DFT results

RbNa2SbO4 (No. 121) by PBEsol => ΔH_f -1.6 eV per atom
CsHO (No. 36) by MACE-MPA-0 (machine-learned potential) (remark: without LO-TO splitting) => highest phonon wavenumber at q = 0 (without LO–TO splitting) 3572 cm⁻¹